[perturbation theory (r2SCAN)] Al2TeSe4 (I4/m, tetragonal): electronic permittivity, as AMSET was given it = 7.6
[perturbation theory (r2SCAN)] YAgTe2 (P-421m): electronic permittivity, as AMSET was given it = 9.7
[perturbation theory (r2SCAN)] ordered Mg0.5Cd0.5Te (P-4m2, tetragonal): electronic permittivity, as AMSET was given it = 6.0
[perturbation theory (r2SCAN)] CuMg2InSe4 (I-42m, tetragonal), temperature: 600, bands: hse06, carriers: electrons, doping: 19: electronic permittivity, as AMSET was given it = 6.4
[perturbation theory (r2SCAN)] MgCd3Te4 (Amm2): electronic permittivity, as AMSET was given it = 6.7
[perturbation theory (r2SCAN)] Au4GeO4 (P4_2/n, tetragonal): electronic permittivity, as AMSET was given it = 7.0
[perturbation theory (r2SCAN)] ordered AlSb0.5P0.5 (I-42d, tetragonal): electronic permittivity, as AMSET was given it = 9.1
[perturbation theory (r2SCAN)] MoTeS (P-3m1): electronic permittivity, as AMSET was given it = 14.2
[perturbation theory (r2SCAN)] Ag2SiSe3 (Cmc2_1, orthorhombic): electronic permittivity, as AMSET was given it = 7.5
[perturbation theory (r2SCAN)] Na2ZnPtO4 (P2/m, monoclinic): electronic permittivity, as AMSET was given it = 4.4
[perturbation theory (r2SCAN)] GaOF (Pmn2_1, orthorhombic): electronic permittivity, as AMSET was given it = 3.1
[perturbation theory (r2SCAN)] BaSr3Bi2O (I4mm, tetragonal): electronic permittivity, as AMSET was given it = 8.2
[perturbation theory (r2SCAN)] ordered Mg0.25Cd0.25Zn0.5O (Pc, monoclinic), temperature: 900, bands: hse06, carriers: electrons, doping: 19: electronic permittivity, as AMSET was given it = 4.1
[perturbation theory (r2SCAN)] ordered ZnGe0.5Si0.5N2 (P2_1, monoclinic): electronic permittivity, as AMSET was given it = 5.1
[perturbation theory (r2SCAN)] ordered CuTe0.5Se1.5 (Cc, monoclinic): electronic permittivity, as AMSET was given it = 15.4
[perturbation theory (r2SCAN)] In2GeS (I-42d, tetragonal): electronic permittivity, as AMSET was given it = 11.9
[perturbation theory (r2SCAN)] Li2MgHfS4 (C2/m, monoclinic), temperature: 600, bands: hse06, carriers: electrons, doping: 19: electronic permittivity, as AMSET was given it = 5.9
[perturbation theory (r2SCAN)] ordered Cd0.2Zn0.8Se (I-4m2, tetragonal): electronic permittivity, as AMSET was given it = 6.5
[perturbation theory (r2SCAN)] Ba3Ir(CN)3 (P6_3/m, hexagonal): electronic permittivity, as AMSET was given it = 5.6
[perturbation theory (r2SCAN)] zinc gallium sulfide (ZnGa2S4) (P-42m, tetragonal): electronic permittivity, as AMSET was given it = 5.6
[perturbation theory (r2SCAN)] ordered CdSnSb0.5P1.5 (C2, monoclinic): electronic permittivity, as AMSET was given it = 12.5
[perturbation theory (r2SCAN)] Al2BiAs (I-42d, tetragonal): electronic permittivity, as AMSET was given it = 11.1
[perturbation theory (r2SCAN)] MgBeSi2Sb4 (I-4, tetragonal): electronic permittivity, as AMSET was given it = 12.1
[perturbation theory (r2SCAN)] ZrSnTe4 (Cmc21): electronic permittivity, as AMSET was given it = 11.5